crystal & system & method & remark & partial charge of the reacting O atom at the transition state from Bader analysis [e] & partial charge of the reacting H atom at the transition state from Bader analysis [e] & partial charge of the reacting Hf atom at the transition state from Bader analysis [e] & partial charge of the reacting Cl atom at the transition state from Bader analysis [e] \\
\hline
amorphous SiO$_2$ surface bearing 4.1 OH groups per nm² & reaction O-H* + HfCl4 → O-HfCl3* + HCl at a full inhibitor layer of butyl(dimethylamino)dimethylsilane (bound by SiMe2(nBu)(NMe2) + H* → SiC6H15* + C2H7N; 2.1 per nm²), less one molecule per cell,, lateral cell area: 1.45 nm² & r2SCAN+rVV10 & one patch of a glass that a learned potential made; the slab has a lower form & -1.47 & 0.48 & 2.48 & -0.52 \\